{"formula": "LaInSe2", "sg": "Amm2", "xc": "DFT-LDA", "remark": "without LO-TO splitting", "highest phonon wavenumber at q = 0 (without LO–TO splitting) [cm-1]": 199}